Simulation summary

We ran DFT-PBEsol on TiMnIrGe(110) surface (F-43m, No. 216) (thickness t = 6.3 Å) and found that its surface energy is 2.12 J/m2.
When UBiTe(100) surface (P4/nmm, No. 129) (thickness t = 4.3 Å) is calculated with PBEsol+SOC, the surface energy is 0.67 J/m2.
We ran DFT-r2SCAN on the (100) surface of In6P5As (C2) (12.5 Å film) and found that its surface energy is 0.71 J/m2.
When LaPdSb2(100) surface (P4/nmm, No. 129) (thickness t = 6.7 Å) is calculated with DFT-r2SCAN, the surface energy is 0.88 J/m2.
When ScTi2N3(010) surface (Immm, No. 71) (thickness t = 4.3 Å) is calculated with DFT-PBEsol, the surface energy is 1.50 J/m2.
We ran DFT-r2SCAN on Ba2SrGa(110) surface (P4/mmm, No. 123) (thickness t = 11.6 Å) and found that its surface energy is 0.42 J/m2.
When ordered Mg0.25Cd0.75S0.5Se0.5(11-20) surface (R3m, No. 160) (thickness t = 8.4 Å) is calculated with HSE03 (remark: doubtful: it includes the strain energy of another functional's geometry), the surface energy is 0.36 J/m2.
We ran r2SCAN+SOC on Rh2In3(0001) surface (P-3m1, No. 164) (thickness t = 10.9 Å) and found that its surface energy is 1.03 J/m2.
We ran DFT-r2SCAN on the (11-20) surface of IrRh2Ni2Al5 (R3m) (6.2 Å film) and found that its surface energy is 1.85 J/m2.
When Ti4Ni2P3(010) surface (Amm2, No. 38) (thickness t = 21.4 Å) is calculated with MACE-MPA-0 (machine-learned potential), the surface energy is 1.97 J/m2.
We ran DFT-PBEsol on Ti4Pd(101) surface (I4/mmm, No. 139) (thickness t = 9.1 Å) and found that its surface energy is 2.10 J/m2.
We ran HISS on Ru2CoAl3(101) surface (P4/mmm, No. 123) (thickness t = 5.6 Å) (remark: doubtful: it includes the strain energy of another functional's geometry) and found that its surface energy is 2.99 J/m2.
When Mo2RuCu(110) surface (P4mm, No. 99) (thickness t = 6.7 Å) is calculated with DFT (LDA) (remark: doubtful: it includes the strain energy of another functional's geometry), the surface energy is 2.53 J/m2.
We ran HSE12 on Si4C3Ge(010) surface (Pmc2_1, No. 26) (thickness t = 11.3 Å) (remark: doubtful: it includes the strain energy of another functional's geometry) and found that its surface energy is 1.65 J/m2.
We ran r2SCAN+SOC on the (100) surface of Ga5P2Sb3 (Imm2) (6.2 Å film) (remark: doubtful: it includes the strain energy of another functional's geometry) and found that its surface energy is 0.66 J/m2.
When Ruddlesden-Popper Sr2TiO4(100) surface (I4/mmm, No. 139) (thickness t = 9.7 Å) is calculated with DFT-HSE06, the surface energy is 1.07 J/m2.
When BaRhPd2Ga4(11-20) surface (R-3m, No. 166) (thickness t = 4.2 Å) is calculated with DFT-r2SCAN, the surface energy is 0.99 J/m2.
We ran mBEEF on the (100) surface of Ir2PdSi2 (P4/mbm) (17.5 Å film) (remark: doubtful: it includes the strain energy of another functional's geometry) and found that its surface energy is 2.19 J/m2.
When the (100) surface of HfMoGe (Pnma) (10.4 Å film) is calculated with HSE12s (remark: doubtful: it includes the strain energy of another functional's geometry), the surface energy is 3.02 J/m2.
When Ru6Pt(11-20) surface (R-3m, No. 166) (thickness t = 5.4 Å) is calculated with optB88-vdW (remark: doubtful: it includes the strain energy of another functional's geometry), the surface energy is 2.92 J/m2.
We ran DFT-HSE06 on CaY3Zr2N6(100) surface (C2/m, No. 12) (thickness t = 7.1 Å) (remark: doubtful: it includes the strain energy of another functional's geometry) and found that its surface energy is 1.37 J/m2.
When the (010) surface of Sn5BiSe6 (C2/m) (6.2 Å film) is calculated with DFT (LDA) (remark: doubtful: it includes the strain energy of another functional's geometry), the surface energy is 0.56 J/m2.
We ran PET-OMat-S (machine-learned potential) on Ti2Te(001) surface (C2/m, No. 12) (thickness t = 9.4 Å) and found that its surface energy is 0.38 J/m2.
When the (110) surface of Ba4Mg3Ag (P4/mmm) (5.9 Å film) is calculated with DFT-r2SCAN, the surface energy is 0.41 J/m2.